Within DFT-PBEsol, ZnMgSSe (P3m1, #156) is found to have a static dielectric constant ε<sub>0</sub> of 8.5.
Ta2Te (P4/nmm) was studied in DFT (LDA), where its N(E) within ~0.2 eV of E<sub>F</sub> equals 0.727 states/eV per atom.
An ultrathin sheet of MoSeTe (+1.2% in-plane biaxial strain) was studied in DFT-PBEsol (remark: doubtful), where its EA equals 4.29 eV.
Within CHGNet 0.3.0 (machine-learned potential), HfZr2NbO8 (Pmm2) is found to have a mean atomic volume of 11.5 Å³/atom.
Within optB88-vdW, an ultrathin sheet of GeBi<sub>2</sub>Se<sub>2</sub>Te<sub>2</sub> (uniaxial strain of -2% in the sheet plane, transverse to the shortest primitive vector) is found to have a total energy per atom referenced to zero strain of 2.215 meV atom⁻¹ and a uniaxial membrane stress (negative in compression) of -1.595 N/m.
La2CoTi3O10 (I-4m2) was studied in PBE+U, where its mean atomic volume equals 12.7 Å³/atom.
Within SCAN, Bi<sub>2</sub>Sn<sub>2</sub>Te<sub>5</sub> (R3m, #160) (remark: doubtful: it includes the strain energy of another functional's geometry) is found to have an E<sub>form</sub> of -0.17 eV atom⁻¹.
Within DFT-PBE, Ge<sub>7</sub>S<sub>3</sub>Se<sub>4</sub> (R3m, #160) (43% unlike-species pairs, R3m ordering) is found to have an E<sub>form</sub> of -0.26 eV atom⁻¹.
Within DFT-PBEsol, Cs2YAgCl6 (Fm-3m) is found to have an orientationally averaged effective hole mass (harmonic average) of 0.837 m_e.
Within RPBE, TaTiO<sub>4</sub> (P-4m2, #115) (at a pressure of 16 GPa) is found to have a net magnetization of 0.15 μB/atom.
Within DFT-PBEsol, Ga<sub>2</sub>In<sub>3</sub>P<sub>3</sub>As<sub>2</sub> (Imm2, #44) ((001) plane strained biaxially by +1%, remaining dimensions unchanged) is found to have a total energy per atom referenced to zero strain of 2.074 meV atom⁻¹ and a mean in-plane normal stress in the tension-positive convention of 1.426 GPa.
NbAlN2 (P-3m1) (+2.4% biaxial strain in the (0001) plane) was studied in MACE-MPA-0 (machine-learned potential) (remark: without LO-TO splitting), where its highest Γ-point phonon frequency equals 614 1/cm.
Within rev-vdW-DF2, Ru<sub>4</sub>GeP (P4mm, #99) (remark: doubtful: the average over energy may be far from the value at the Fermi level itself, and can even change the other way) is found to have a N(E) within ~0.2 eV of E<sub>F</sub> of 1.053 states/eV per atom.
monoclinic In2GaAlO6 (indium gallium aluminum oxide) (Cm) (biaxial ε∥ = +1%, (001) plane) was studied in HSE06+D4, where its theoretical E<sub>g</sub>^dir equals 2.954 eV.
NaSbSeTe (P3m1, #156) was studied in AM05, where its mean atomic volume equals 35.7 Å³/atom.
Within AM05, Sn<sub>2</sub>GeSiO<sub>8</sub> (Cmm2, #35) ((001) biaxial strain, ε = -1%) is found to have an orientationally averaged effective hole mass (harmonic average) of 1.537 m_e, a total energy per atom referenced to zero strain of 2.007 meV atom⁻¹ and a mean in-plane normal stress in the tension-positive convention of -3.189 GPa.